r2SCAN predicts that Ga2AlP3 (space group Cm) (at 3 GPa) (remark: doubtful) has an average electron effective mass of 0.29 m_e.
PBEsol gives rhombohedral Ni9ScMg2 (space group R-3m) a unit-cell edge length a of 4.711 angstrom, a c lattice constant of 23.32 angstrom, a mass per unit volume of 6.909 g/cm3 and a mean nearest-neighbor separation of 2.446 angstrom.
PBEsol gives tetragonal PdFeZr2 (space group P4/mmm) (parallel spin alignment) a mean density of states in a window of roughly ±0.4 eV centred on EF of 0.897 states/eV per atom, a degree of spin polarisation around EF of 11.97 % and a largest local spin magnetic moment μ_spin of 1.116 μB.
DD-PBE0 predicts that orthorhombic H5AsCl2 (space group Imm2) has a calculated electronic band gap of 7.80 eV.
r2SCAN predicts that orthorhombic BiInO3 (bismuth indate) (space group Pna21) (under biaxial strain of +2.25% in the (100) plane, other dimensions fixed) has a mean nearest-neighbor separation of 2.166 angstrom, a minimum distance from O to its nearest neighbors of 2.159 angstrom and a longest O–neighbour distance in the first coordination sphere of 2.489 angstrom.
PET-MAD-S 1.6 (machine-learned potential) gives Ag5SbTe4 (space group C2/m) (remark: without LO-TO splitting) a highest phonon wavenumber at q = 0 (without LO–TO splitting) of 168 cm-1.
RPA@r2SCAN gives rhombohedral Cu3Au2 (space group R-3m) a heat of formation of 0.02 eV per atom.
SG4 gives Hf3Al (space group Pm-3n) (remark: without LO-TO splitting) a highest phonon wavenumber at q = 0 (without LO–TO splitting) of 251 cm-1.
r2SCAN gives monoclinic Al2Ga2N3P (space group Cm) (remark: doubtful: the gap is so narrow that the bands may be crossed or inverted) a calculated lowest direct band-gap energy E_dir of 0.197 eV.
LDA predicts that orthorhombic SiGeO4 (space group Cmmm) has an average electron effective mass of 0.36 m_e.
mTASK predicts that orthorhombic C2N2O (space group Cmce) has an average electron effective mass of 1.51 m_e.
HSE06 gives orthorhombic BiInCu2 (space group Pmm2) a mean density of states in a window of roughly ±0.2 eV centred on EF of 0.260 states/eV per atom and a Fermi-surface average of vF of 11.12 10⁵ m/s.